Simulation summary

The reaction HfCpCl3 → Hf(C5H5)Cl2* + Cl* (HfCpCl3 = trichloro(cyclopentadienyl)hafnium) at a full inhibitor layer of butanethiol (bound by BuSH → C4H9* + S* + ½ H2; 2.7 per nm²), less one molecule per cell, on bare W(110) (1.48 nm² cell) was studied in r2SCAN+rVV10, where its reacting Hf···Cl separation at the transition state equals 3.43 Å, its reacting Hf···W separation at the transition state equals 2.82 Å and its reacting Cl···W separation at the transition state equals 2.51 Å. The reaction HfCl4 → HfCl3* + Cl* at a full inhibitor layer of acetylacetone (enol) (bound by Hacac → C5H7O2* + ½ H2; 2.7 per nm²) on clean copper (111) surface (simulation cell cross-section 1.48 nm²) was studied in r2SCAN+rVV10 (remark: the inhibitors move aside, over an unknown barrier), where its reacting Hf···Cl separation at the transition state equals 3.21 Å, its reacting Hf···Cu separation at the transition state equals 3.22 Å and its reacting Cl···Cu separation at the transition state equals 2.43 Å.